Simulation summary

InGaZnO₄ (amorphous), O atom (bonded to 1 In, 1 Ga and 1 Zn; 3.56 Å from the defect) at an O vacancy (charge 0; the missing O was bonded to 1 In and 3 Zn; nearest metals Zn at 1.6 Å, In at 1.7 Å, Zn at 1.8 Å, Zn at 2.8 Å and Zn at 3.3 Å) by r2SCAN (remark: not checked against measurements; a learned potential made the glass; includes a lasting rearrangement of the glass; with the core hole its sign may differ) => initial-state chemical shift of the O 1s binding energy from its mean in the defect-free film -0.12 eV, defect-induced initial-state shift in the O 1s binding energy of the same atom -0.19 eV
amorphous In-Zn oxide (In:Zn = 5:1), O atom (bonded to 4 In; 3.08 Å from the defect) at interstitial H (charge -1; as H on metal; nearest metals In at 1.9 Å, In at 1.9 Å, Zn at 2.8 Å, Zn at 2.9 Å and In at 3.1 Å) by r2SCAN (remark: not checked against measurements; a learned potential made the glass; usually not the lowest form at this charge; includes a lasting rearrangement of the glass; without the cell's charged background, about 0.2 eV higher per unit of positive charge; with the core hole its sign may differ) => initial-state chemical shift of the O 1s binding energy from its mean in the defect-free film 0.22 eV, defect-induced initial-state shift in the O 1s binding energy of the same atom 0.18 eV
amorphous In-Ga-Zn oxide (In:Ga:Zn = 2:1:1), O atom (bonded to 2 In, 1 Ga and 1 Zn; 3.42 Å from the defect) at an O vacancy holding one H (charge -1; as H on metal; the missing O was bonded to 2 In and 2 Zn; nearest metals Zn at 1.5 Å, In at 2.1 Å, In at 2.2 Å, Zn at 2.4 Å and In at 3.4 Å) by r2SCAN (remark: not checked against measurements; a learned potential made the glass; it may ionize in a larger cell; metals trap two of the electrons, and in HSE06 such forms are almost never as stable as charge +1; without the cell's charged background, about 0.2 eV higher per unit of positive charge; with the core hole its sign may differ) => initial-state chemical shift of the O 1s binding energy from its mean in the defect-free film 0.54 eV, defect-induced initial-state shift in the O 1s binding energy of the same atom 0.16 eV
amorphous In-Ga-Zn oxide (In:Ga:Zn = 5:1:6), O atom (bonded to 1 In and 3 Zn; 3.41 Å from the defect) at interstitial H (charge -1; as H on metal; nearest metals In at 1.8 Å, Zn at 2.2 Å, Zn at 2.5 Å, Zn at 3.2 Å and In at 3.3 Å) by r2SCAN (remark: not checked against measurements; a learned potential made the glass; usually not the lowest form at this charge; without the cell's charged background, about 0.2 eV higher per unit of positive charge; with the core hole its sign may differ) => initial-state chemical shift of the O 1s binding energy from its mean in the defect-free film 0.18 eV, defect-induced initial-state shift in the O 1s binding energy of the same atom -0.24 eV
amorphous Ga-Zn oxide (Ga:Zn = 1:2), O atom (bonded to 1 Ga and 3 Zn; 3.96 Å from the defect) at interstitial H (charge -1; as a hydroxyl; nearest metals Zn at 2.4 Å, Ga at 2.4 Å, Zn at 2.4 Å, Zn at 2.7 Å and Zn at 2.7 Å) by r2SCAN (remark: not checked against measurements; a learned potential made the glass; metals trap two of the electrons, and in HSE06 such forms are almost never as stable as charge +1; without the cell's charged background, about 0.2 eV higher per unit of positive charge; with the core hole its sign may differ) => initial-state chemical shift of the O 1s binding energy from its mean in the defect-free film 0.04 eV, defect-induced initial-state shift in the O 1s binding energy of the same atom -0.36 eV
a-InGaZnO (In:Ga:Zn = 1:2:1), O atom (bonded to 2 In and 1 Ga; 3.99 Å from the defect) at an O vacancy (charge +2; the missing O was bonded to 1 In and 2 Ga; nearest metals Ga at 2.0 Å, In at 2.4 Å, Ga at 2.6 Å, Zn at 2.6 Å and In at 3.2 Å) by r2SCAN (remark: not checked against measurements; a learned potential made the glass; includes a lasting rearrangement of the glass; without the cell's charged background, about 0.2 eV higher per unit of positive charge; with the core hole its sign may differ) => initial-state chemical shift of the O 1s binding energy from its mean in the defect-free film -0.44 eV, defect-induced initial-state shift in the O 1s binding energy of the same atom -0.07 eV
amorphous indium-zinc oxide (2:1 In:Zn), O atom (neighbours Zn at 1.92 Å (which has 4 O), In at 2.07 Å (5 O), In at 2.10 Å (6 O), In at 2.42 Å (6 O); 1.86 Å from the defect) at an O vacancy (charge +2; the missing O was bonded to 3 In and 1 Zn; nearest metals Zn at 1.9 Å, In at 2.3 Å, In at 2.6 Å, In at 2.7 Å and In at 3.2 Å) by r2SCAN (remark: not checked against measurements; a learned potential made the glass; without the cell's charged background, about 0.2 eV higher per unit of positive charge; with the core hole its sign may differ) => initial-state chemical shift of the O 1s binding energy from its mean in the defect-free film 0.71 eV, defect-induced initial-state shift in the O 1s binding energy of the same atom 1.38 eV
a-InGaZnO (In:Ga:Zn = 1:1:2), O atom (bonded to 2 In and 1 Zn; 3.02 Å from the defect) at interstitial H (charge +1; as a hydroxyl; nearest metals Ga at 2.3 Å, Zn at 2.4 Å, Zn at 2.5 Å, Zn at 2.6 Å and In at 3.1 Å) by r2SCAN (remark: not checked against measurements; a learned potential made the glass; without the cell's charged background, about 0.2 eV higher per unit of positive charge; with the core hole its sign may differ) => initial-state chemical shift of the O 1s binding energy from its mean in the defect-free film 0.07 eV, defect-induced initial-state shift in the O 1s binding energy of the same atom 0.01 eV
a-InGaZnO (In:Ga:Zn = 1:3:2), O atom (bonded to 2 Ga and 1 Zn; 3.56 Å from the defect) at an O vacancy holding one H (charge +1; as H on metal; the missing O was bonded to 1 In, 1 Ga and 2 Zn; nearest metals Ga at 1.8 Å, Zn at 1.9 Å, In at 2.4 Å, Zn at 2.6 Å and Ga at 3.6 Å) by r2SCAN (remark: not checked against measurements; a learned potential made the glass; without the cell's charged background, about 0.2 eV higher per unit of positive charge; with the core hole its sign may differ) => initial-state chemical shift of the O 1s binding energy from its mean in the defect-free film 0.28 eV, defect-induced initial-state shift in the O 1s binding energy of the same atom -0.06 eV
a-InGaZnO (In:Ga:Zn = 1:4:1), O atom (bonded to 4 Ga; 2.89 Å from the defect) at an O vacancy holding one H (charge +1; as H on metal; the missing O was bonded to 3 Ga; nearest metals Ga at 1.8 Å, Ga at 2.3 Å, Ga at 2.8 Å, Ga at 3.0 Å and Ga at 3.1 Å) by r2SCAN (remark: not checked against measurements; a learned potential made the glass; without the cell's charged background, about 0.2 eV higher per unit of positive charge; with the core hole its sign may differ) => initial-state chemical shift of the O 1s binding energy from its mean in the defect-free film 0.43 eV, defect-induced initial-state shift in the O 1s binding energy of the same atom 0.02 eV
a-InGaZnO (In:Ga:Zn = 4:2:3), O atom (bonded to 1 In and 2 Ga; 3.12 Å from the defect) at interstitial H (charge -1; as H on metal; nearest metals Zn at 1.7 Å, In at 2.0 Å, Zn at 2.4 Å, Ga at 3.2 Å and In at 3.2 Å) by r2SCAN (remark: not checked against measurements; a learned potential made the glass; usually not the lowest form at this charge; without the cell's charged background, about 0.2 eV higher per unit of positive charge; with the core hole its sign may differ) => initial-state chemical shift of the O 1s binding energy from its mean in the defect-free film 0.30 eV, defect-induced initial-state shift in the O 1s binding energy of the same atom 0.09 eV
a-InGaZnO (In:Ga:Zn = 5:1:3), O atom (bonded to 3 In; 1.69 Å from the defect) at interstitial H (charge +1; as a hydroxyl; nearest metals In at 2.5 Å, In at 2.5 Å, In at 3.0 Å, In at 3.0 Å and In at 3.0 Å) by r2SCAN (remark: not checked against measurements; a learned potential made the glass; without the cell's charged background, about 0.2 eV higher per unit of positive charge; with the core hole its sign may differ) => initial-state chemical shift of the O 1s binding energy from its mean in the defect-free film -0.63 eV, defect-induced initial-state shift in the O 1s binding energy of the same atom 0.21 eV
amorphous indium-gallium oxide (1:5 In:Ga), O atom (bonded to 3 Ga; 3.66 Å from the defect) at interstitial H (charge -1; as a hydroxyl; nearest metals Ga at 2.5 Å, In at 2.6 Å, Ga at 2.7 Å, Ga at 3.0 Å and Ga at 3.1 Å) by r2SCAN (remark: not checked against measurements; a learned potential made the glass; metals trap two of the electrons, and in HSE06 such forms are almost never as stable as charge +1; without the cell's charged background, about 0.2 eV higher per unit of positive charge; with the core hole its sign may differ) => initial-state chemical shift of the O 1s binding energy from its mean in the defect-free film -0.39 eV, defect-induced initial-state shift in the O 1s binding energy of the same atom -0.04 eV
amorphous gallium-zinc oxide (1:1 Ga:Zn), O atom (bonded to 3 Zn; 3.22 Å from the defect) at an O vacancy holding one H (charge +1; as H on metal; the missing O was bonded to 2 Ga and 2 Zn; nearest metals Ga at 1.8 Å, Zn at 2.0 Å, Ga at 2.5 Å, Zn at 2.7 Å and Zn at 2.9 Å) by r2SCAN (remark: not checked against measurements; a learned potential made the glass; without the cell's charged background, about 0.2 eV higher per unit of positive charge; with the core hole its sign may differ) => initial-state chemical shift of the O 1s binding energy from its mean in the defect-free film -0.94 eV, defect-induced initial-state shift in the O 1s binding energy of the same atom 0.14 eV
In₂O₃ (amorphous), O atom (bonded to 4 In; 2.59 Å from the defect) at interstitial H (charge -1; as H on metal; nearest metals In at 1.8 Å, In at 2.0 Å, In at 2.5 Å, In at 3.3 Å and In at 3.7 Å) by r2SCAN (remark: not checked against measurements; a learned potential made the glass; usually not the lowest form at this charge; without the cell's charged background, about 0.2 eV higher per unit of positive charge; with the core hole its sign may differ) => initial-state chemical shift of the O 1s binding energy from its mean in the defect-free film 0.46 eV, defect-induced initial-state shift in the O 1s binding energy of the same atom -0.20 eV
a-InGaZnO (In:Ga:Zn = 10:1:1), O atom (bonded to 4 In; 2.88 Å from the defect) at an O vacancy (charge 0; the missing O was bonded to 2 In and 1 Zn; nearest metals In at 1.7 Å, In at 1.9 Å, Zn at 2.1 Å, In at 3.4 Å and In at 3.5 Å) by r2SCAN (remark: not checked against measurements; a learned potential made the glass; it may ionize in a larger cell; with the core hole its sign may differ) => initial-state chemical shift of the O 1s binding energy from its mean in the defect-free film 0.16 eV, defect-induced initial-state shift in the O 1s binding energy of the same atom 0.06 eV